At the BEEF-vdW level, Nb₆FeRh (space group Pm-3) shows a N(E) within ~0.2 eV of EF of 0.776 states/eV per atom, an arithmetic mean of the Voigt and Reuss shear moduli of 81.71 GPa, an E_VRH of 215.2 GPa, an elastic constant C11 of 375.4 GPa, an elastic constant C12 of 106.4 GPa and an elastic constant C44 of 57.85 GPa.

At the r²SCAN level, Ti₂Co₃Ir (space group R-3m) (shear strain of +2.25% between the [11-20] and [0001] directions) shows a N(E) within ~0.2 eV of EF of 1.326 states/eV per atom, a strain energy Es of 2.370 meV atom⁻¹ and a shear component of the stress tensor of 2.614 GPa.

According to LAK, Li₂CaZrAs₄ (space group P4mm) has a N(E) within ~0.2 eV of EF of 0.318 states/eV per atom.

At the mBEEF level, HfPdNi₂Si₄ (space group Pm) (+2.4% strain along the [001] axis, no transverse cell relaxation) shows a N(E) within ~0.2 eV of EF of 0.436 states/eV per atom.

At the WC level, NiCu2 (space group C2/m) (at 16 GPa) shows a N(E) within ~0.2 eV of EF of 0.650 states/eV per atom.

At the MS0 level, BeSn₂ZnTe₄ (space group C2/m) (-3% (001) biaxial strain, out-of-plane dimension fixed) shows a N(E) within ~0.2 eV of EF of 0.287 states/eV per atom.

At the PBEsol+SOC level, Co₂IrNi₃Ga₂ (space group P-4m2) ((001) in-plane biaxial strain of +1.5%) shows a N(E) within ~0.2 eV of EF of 1.017 states/eV per atom, a largest single-site spin moment (m_max) of 1.495 μ_B and a maximum absolute site-resolved orbital moment m_orb of 0.099 μ_B.

According to HSE03, SrYMg₄Pt₂ (space group Amm2) (+2% strain along the [100] axis, no transverse cell relaxation) has a N(E) within ~0.2 eV of EF of 0.476 states/eV per atom.